First-principles data

According to HSE06 hybrid DFT, Sn<sub>2</sub>Ni<sub>3</sub>Au<sub>2</sub> [R-3m] has a volume of 15.6 Å³ per atom.

At the vdW-DF-cx level, AuMo<sub>2</sub> [Fmmm] shows a volume of 15.9 Å³ per atom.

At the AM05 level, InIr<sub>2</sub>Ge [P4/mmm] shows a volume of 15.3 Å³ per atom.

At the SevenNet-l3i5 (machine-learned potential) level, ordered ZnS<sub>0.25</sub>Se<sub>0.25</sub>Te<sub>0.5</sub> [P3m1] shows a volume of 25.8 Å³ per atom.

At the r2SCAN+SOC level, Sn<sub>2</sub>Mo [I4/mcm] shows a volume of 20.8 Å³ per atom.

According to GGA-PBEsol, SrBa<sub>2</sub>Cl<sub>6</sub> [P-62m] has a volume of 26.7 Å³ per atom.

According to SevenNet-l3i5 (machine-learned potential), ordered Sc<sub>0.75</sub>In<sub>0.25</sub>N [I4/mmm] has a volume of 11.9 Å³ per atom.

At the GGA-PBEsol level, Al3PAs2 [I-4m2] shows a volume of 22.1 Å³ per atom.

At the PET-OMat-S (machine-learned potential) level, ordered Sc<sub>0.5</sub>Ga<sub>0.5</sub>N [P2/m] shows a volume of 10.7 Å³ per atom.

According to SevenNet-0 (machine-learned potential), fergusonite lutetium niobate [C2/c] has a volume of 12.1 Å³ per atom.

According to WC, Pb<sub>2</sub>CdS<sub>3</sub> [Immm] ((001) in-plane biaxial strain of +1.6%) has a volume of 24.5 Å³ per atom.

According to r2SCAN meta-GGA, CsMgI3 [P63/mmc] has a volume of 42.0 Å³ per atom.

At the HSE06+D3 level, ordered Hf<sub>0.25</sub>Zr<sub>0.75</sub>Cl<sub>2</sub> [R3m] shows a volume of 21.5 Å³ per atom.

At the PBEsol0+SOC level, ordered Cs<sub>0.5</sub>Rb<sub>0.5</sub>CdP [P4mm] ((001) in-plane biaxial strain of +1.6%) shows a volume of 28.2 Å³ per atom.

According to optB88-vdW, Co<sub>2</sub>NbB<sub>4</sub> [Immm] has a volume of 8.5 Å³ per atom.

At the HISS level, hexagonal tricobalt nitride (remark: doubtful: the cell isn't fully relaxed) shows a volume of 10.8 Å³ per atom.